Computed values

According to r2SCAN on HSE06 geometries, Zr-site Sc neighboring Zr-site Ge in monoclinic zirconia (charge 0, spin 1/2, about C1 symmetry, nucleus: Zr with 7 O at 2.08 to 2.22 Å, 3.17 Å from the atom with the most spin) (remark: a lower, rearranged state exists; the isotropic part lacks core polarization; in a test radical the isotropic part was over 25% off the all-electron value) has a ⁹¹Zr anisotropic hyperfine coupling constant b (A∥ = a + 2b) of 0.27 MHz.